Calculated properties

compound, symmetry, system, functional, remark, result
monoclinic HfO2, P21/c, "W on Hf's site next to Y on Hf's site, charge 0, spin 1/2, about C1 symmetry, nucleus: Y with 7 O at 2.16 to 2.35 Å, part of the defect, 3.31 Å from the atom with the most spin", r²SCAN on HSE06 geometries, hardly checked against measurements for such a metal; the isotropic part lacks core polarization, isotropic ⁸⁹Y hyperfine coupling a -4.00 MHz; axial ⁸⁹Y hyperfine coupling b (A∥ = a + 2b) -0.31 MHz
the aqueous cleavage of the Ta-O bond of TaO(OH)2-OTaO(OH)2 (a cluster model of Ta2O5) by HBr, -, "3 further explicit waters, etchant at 1 mol/L, its parts already together, a path on which the metal first binds the new group", ωB97M-V/C-PCM//B3LYP-D4, "this method missed its lab check; the metal has fewer neighbors than in many solids, so may react far more easily than its film; the metal may hold too few waters; ωB97M-V's barriers on metals are below measured ones; forms with a further bridge, which can be much lower, were left out", "log10 of the Eyring rate per bond in s⁻¹ (25 °C, 1 mol/L of preassociated etchant) -1.1"
single gas-phase pair of neutral Hf and Tl atoms, -, "lowest-energy electronic solution found, interaction potential in units of the bare nucleus–nucleus Coulomb energy", scalar-relativistic r²SCAN, not checked against measurements, screening function (0.45 Å apart) 0.0413; screening function (0.5 Å apart) 0.0322; screening function (0.6 Å apart) 0.0197; screening function (0.7 Å apart) 0.0127; screening function (0.8 Å apart) 0.00838; screening function (0.9 Å apart) 0.00564
GaAlAs2 (P-4m2) with Zn on 6.25% of the Ga sites (6.8×10²⁰ cm⁻³), -, "ordered alloy, periodic array of neutral dopants, at the undoped r2SCAN lattice, no spin-orbit coupling", HSE06 on r²SCAN geometries, not checked against measurements, energy of the conduction valley at Γ relative to the band edge (undoped host) 0.051 eV; change on doping in the energy of the conduction valley at Γ relative to the band edge 0.009 eV; energy of the conduction valley at 0.94 of the way from Γ to M relative to the band edge (undoped host) 0.254 eV; change on doping in the energy of the conduction valley at 0.94 of the way from Γ to M relative to the band edge -0.011 eV
diamond cubic Si, Fd-3m, "Au on Si's site next to interstitial Si, net spin 0 μB at charge +1 and 1 μB at charge 0", HISS, it has rearranged away from the named sites; one charge is never the lowest (negative U); from an extrapolated curve; such values missed their lab check, "relaxation energy (charge 0, from the geometry of charge +1) 0.16 eV"
ZnTe (F-43m) at 6.25% As occupancy of the Te site (1.1×10²¹ As atoms per cm³), -, "periodic dopant array, charge state q = 0, cell fixed to the undoped r2SCAN+rVV10 lattice, no SOC", DFT (r2SCAN), not checked against measurements, number of free holes per dopant 1
bare (-111) surface of monoclinic ZrO2, -, "reaction Zr* + 2 GaCl3(g) → [2 Ga in Zr's place, with 2 Cl adsorbed]* + ZrCl4(g) at a top Zr atom (originally bonded to 6 O), 1.33 nm² surface cell", HSE06-D3(BJ)//r²SCAN+rVV10, not checked against measurements, reaction energy of the conversion -0.85 eV
beta-CSi, -, "vacancy on the carbon sublattice paired with a boron substitutional on carbon (V_C–B_C), 3C polytype, charge 0, spin 1/2, about Cs symmetry, nucleus: Si with 2 C at 1.86 to 1.87 Å and 1 B at 1.92 Å, 3.0 Å from the atom with the most spin", r²SCAN on HSE06 geometries, -, net spin on the atom (in its Voronoi cell) 0.136 electrons